Q: What does r2SCAN meta-GGA give for neutral Vac_Al (12-fold site) in Nb3CrAl2C2 (P3m1, no. 156) (simulation box of 32 atoms)?
A: The avg. 1NN radial relaxation around the defect (+ outward, − inward) is -0.015 Å and the maximum displacement of a host atom from its unrelaxed position is 0.087 Å.

Task: estimate the r2SCAN meta-GGA result for Mn_Fe in FeNi5P (P4/mmm, no. 123) (1/4 substitution).
Answer: lattice parameter a 3.565 Å, c 6.193 Å, mean distance between the dopant and its 12 nearest neighbours 2.538 Å and relative variation of the volume per atom 0.373 %

Task: estimate the r2SCANh result for As substituting for O in geikielite (MgTiO3) (R-3) (1 in 24).
Answer: calculated widest gap in the density of states around EF 1.896 eV, calculated gap between the highest occupied and lowest unoccupied levels 1.896 eV, total spin moment per cell 1 μB and maximum local spin moment 0.413 μB
As measured, undoped MgTiO3 (R-3) has a band gap of 3.7 eV (298 K).

Q: What does PBEsol+DMFT give for MnAl12 (Im-3, no. 204)?
A: The maximum PM-phase persistent d-shell moment is 0.198 μB and the largest unscreened (instantaneous) d-shell local moment is 1.952 μB.

Q: What does HSE06 hybrid DFT give for neutral Vac_Te (site 1 of 6) in Cd4Hg3SeTe6 (P1, no. 1) (simulation box of 28 atoms)?
A: The avg. 1NN radial relaxation around the defect (+ outward, − inward) is -0.171 Å and the maximum displacement of a host atom from its unrelaxed position is 2.115 Å.

Task: estimate the HSE12 result for W substituting for Zr (site 1 of 2) in ScHfZr6 (P-6m2) (1 in 18).
Answer: density of states N(E) averaged over approximately EF ± 0.4 eV 0.533 states/eV per atom

Q: What does r2SCAN meta-GGA give for a neutral In vacancy (site 5 of 5) in In8N3As5 (Pmm2) (32-atom cell, from the pure elements)?
A: The E_f is 2.95 eV.

Task: estimate the r2SCAN meta-GGA result for CaPdO3 (P6322).
Answer: atomic volume 13.5 Å^3/atom

Task: estimate the HSE06 hybrid DFT result for the (110) TiRuIrAl surface (F-43m, no. 216) (10.7 Å thick layer).
Answer: calculated E_gap 0.00 eV

Q: What does DFT (PBEsol) give for the (11-20) Hf4AuSnN2 surface (P-6m2, no. 187) (6.5 Å thick layer)?
A: The surface energy σ is 1.89 J/m^2.

Q: What does DFT (PBEsol) give for La2Pt3NiSi4 (P-4m2, no. 115)?
A: The density of states N(E) averaged over approximately EF ± 0.4 eV is 0.548 states/eV per atom.

Task: estimate the PBEsol+SOC result for the (100) Sr2IrCuO6 surface (I4/m, no. 87) (5.3 Å thick layer) (remark: not the ground state; doubtful: the gap is so narrow that the bands may be crossed or inverted).
Answer: calculated direct band gap 0.161 eV